Simulation summary

We ran HSE06 hybrid DFT on lead indium niobate (Imm2) and found that its formation energy with respect to competing phases is 32 meV per atom.
When Ca₃PbSn₂ (Cmcm) is calculated with r2SCAN meta-GGA, the formation energy with respect to competing phases is 2 meV per atom and the cohesive energy is 3.31 eV/atom.
When Sr₄H₄I₃Br (Pmm2) is calculated with r2SCAN+rVV10, the formation energy with respect to competing phases is 7 meV per atom.
We ran r2SCAN+rVV10 on RbCN (Pmmn) and found that its formation energy with respect to competing phases is 131 meV per atom.
We ran r2SCAN meta-GGA on Ba₅O₄(O₂) (Cm) and found that its formation energy with respect to competing phases is 12 meV per atom.
We ran r2SCAN+rVV10 on LiGe2N3 (Imm2) and found that its formation energy with respect to competing phases is 31 meV per atom.
We ran r2SCAN meta-GGA on Ac2PdPt (Amm2) and found that its formation energy with respect to competing phases is 7 meV per atom and its electronic DOS g(EF) is 0.63 per eV per atom.
When lithium aluminum chloride (P2/c) is calculated with r2SCAN+rVV10, the formation energy with respect to competing phases is 50 meV per atom.
When TiTaRu₂ (R-3m) is calculated with r2SCAN meta-GGA, the formation energy with respect to competing phases is 38 meV per atom and the electronic DOS g(EF) is 0.83 per eV per atom.
When Al3B4N (Cm) is calculated with r2SCAN meta-GGA, the formation energy with respect to competing phases is 96 meV per atom.
We ran r2SCAN meta-GGA on CsAc(CO3)2 (C2/c) and found that its formation energy with respect to competing phases is -23 meV per atom.
When Na₂TiO₃ (C2/c) is calculated with r2SCAN+rVV10, the formation energy with respect to competing phases is 34 meV per atom.
When TiNiP (Pnma) is calculated with r2SCAN meta-GGA, the formation energy with respect to competing phases is -111 meV per atom and the electronic DOS g(EF) is 0.62 per eV per atom.
We ran vdW-DF-cx on Ca₅Ge₅H₂Br₁₄ (P3m1) and found that its formation energy with respect to competing phases is 44 meV per atom.
We ran r2SCAN meta-GGA on Ba₃Au₂O₆ (Pmmm) and found that its formation energy with respect to competing phases is 0 meV per atom.
When CoRh₂Zn (Fm-3m) is calculated with r2SCAN meta-GGA, the formation energy with respect to competing phases is 8 meV per atom and the electronic DOS g(EF) is 0.80 per eV per atom.
When LuAgS₂ (I4₁md) is calculated with r2SCAN+rVV10, the formation energy with respect to competing phases is 17 meV per atom.
When LaBr3(ClO2)2 (C2/m) is calculated with r2SCAN meta-GGA, the formation energy with respect to competing phases is 277 meV per atom.
When CaPtSi (I41md) is calculated with r2SCAN meta-GGA, the formation energy with respect to competing phases is 22 meV per atom and the electronic DOS g(EF) is 0.40 per eV per atom.
When LiZnSi (P-6m2) is calculated with r2SCAN+rVV10, the formation energy with respect to competing phases is 16 meV per atom and the electronic DOS g(EF) is 0.14 per eV per atom.
We ran r2SCAN+rVV10 on CsHg2ScCl6 (I-4m2) and found that its formation energy with respect to competing phases is 220 meV per atom.
When MgCoGe (Pnma) is calculated with r2SCAN meta-GGA, the formation energy with respect to competing phases is 22 meV per atom and the electronic DOS g(EF) is 0.58 per eV per atom.
When La₄Bi₂O₆(SO₄)Se₂ (Pc) is calculated with r2SCAN meta-GGA, the formation energy with respect to competing phases is 21 meV per atom.
When BaW₃P₃ (P6₃/m) is calculated with r2SCAN meta-GGA, the formation energy with respect to competing phases is 124 meV per atom and the electronic DOS g(EF) is 0.65 per eV per atom.
When ZrBeZn (P6₃mc) is calculated with r2SCAN meta-GGA, the formation energy with respect to competing phases is 44 meV per atom and the electronic DOS g(EF) is 0.24 per eV per atom.
When AgCuO₂ (C2/m) is calculated with r2SCAN meta-GGA, the formation energy with respect to competing phases is 28 meV per atom and the electronic DOS g(EF) is 0.15 per eV per atom.
When lithium perchlorate (Pna2₁) is calculated with r2SCAN meta-GGA, the formation energy with respect to competing phases is 62 meV per atom.
We ran r2SCAN+rVV10 on PtZrSe₄ (R-3m) and found that its formation energy with respect to competing phases is 14 meV per atom.
When ScRhPtZn (F-43m) is calculated with r2SCAN meta-GGA, the formation energy with respect to competing phases is -6 meV per atom.
We ran r2SCAN meta-GGA on CaAg₁₀P₂ (I4/mmm) and found that its formation energy with respect to competing phases is 41 meV per atom and its electronic DOS g(EF) is 0.27 per eV per atom.
We ran r2SCAN+rVV10 on MgIr₂Al₂ (I4/mmm) and found that its formation energy with respect to competing phases is 69 meV per atom and its electronic DOS g(EF) is 0.33 per eV per atom.
When ScMoRu₂ (Fm-3m) is calculated with r2SCAN meta-GGA, the formation energy with respect to competing phases is 107 meV per atom and the electronic DOS g(EF) is 0.70 per eV per atom.